Simulation summary

Sr6Se5S (space group C2/m) by r2SCAN+rVV10 => stiffness coefficient c44 40.3 GPa, stiffness coefficient c55 40.3 GPa, stiffness coefficient c66 31.9 GPa, stiffness coefficient c15 -11.9 GPa, stiffness coefficient c25 11.9 GPa, stiffness coefficient c35 0.0 GPa
CaBa₂Te₃ (space group Fddd) by r2SCAN+rVV10 => electron effective mass m* 0.39 mₑ
Ba2Ag5Al5 (space group Amm2) by r2SCAN meta-GGA => ⟨V_Bader⟩(Ba) 28.3 Å3, ⟨V_Bader⟩(Ag) 27.2 Å3, ⟨V_Bader⟩(Al) 14.5 Å3
Fe₂Nb₂Ta₃ (space group I4/mmm) by r2SCAN meta-GGA => bulk resistivity times mean free path along the axis where the product is largest 24.9 ×10⁻¹⁶ Ω m²
C₂₀H₂₅NO₄ (space group P1) by r2SCAN+rVV10 => hole eff. mass (b direction) 0.77 mₑ, hole effective mass at 2° from the a axis 12 mₑ
Mn2NbV3O12 (space group Pm) by r2SCAN+U => magnetization M 0.56 μB per atom
Mg₂B₂O₅ (magnesium pyroborate) (space group P2₁/c) by r2SCAN shifted to the HSE06 gap => energy at which direct absorption first reaches 1 per micrometre 7.50 eV, computed absorption onset relative to the band gap 0.25 eV, energy at which direct absorption first reaches 10 per micrometre 8.80 eV, linear absorption coefficient (direct transitions, 589 nm) 0.00 per μm, ideal solar cell efficiency for a 0.5 μm thick absorber with direct absorption only 0.0 %
Fr₂OHCl (space group P2₁/m) by r2SCAN+rVV10 => E(VB) − E(VB−1) 0.00 eV
Po₂Se₃ (space group C2/m) by r2SCAN+rVV10 => Po 6p PDOS at EF (states/eV/Po atom) 0.38, Se 4p PDOS at EF (states/eV/Se atom) 0.21
Mn₅Si₄O₁₄ (space group P1̄) by r2SCAN+U shifted to the HSE06 gap => refractive index n (λ → ∞) 1.78, ε_inf 3.19, real part of the complex refractive index at 589 nm 1.90, long-wavelength Δn 0.153, 589 nm birefringence 0.271, energy at which direct absorption first reaches 1 per micrometre 2.25 eV
Ag(BF4)2 (space group C2/m) by r2SCAN+rVV10 shifted to the HSE06 gap => refractive index n (λ → ∞) 1.54, ε_inf 2.39, real part of the complex refractive index at 589 nm 1.59, long-wavelength Δn 0.268, 589 nm birefringence 0.346, Abbe number (νd) 14
Sr₃SbO₆ (space group R3̄) by r2SCAN meta-GGA => stiffness coefficient c11 144 GPa, stiffness coefficient c12 68.6 GPa, stiffness coefficient c13 72.3 GPa, stiffness coefficient c33 117 GPa, stiffness coefficient c44 27.2 GPa, stiffness coefficient c14 0.3 GPa